Calculated properties

tetragonal SrTiO3 in I4/mcm, vacancy of Sr, charge -1, spin 1/2, about C1 symmetry, nucleus: Sr with 12 O at 2.55 to 3.03 Å, 3.03 Å from the atom with the most spin by PBEsol on HSE06 geometries (remark: this charge is never the stable one; some of the distortion may be the host's own) → ⁸⁷Sr quadrupolar coupling constant CQ 7.90 MHz, local spin population from Voronoi analysis -0.002 electrons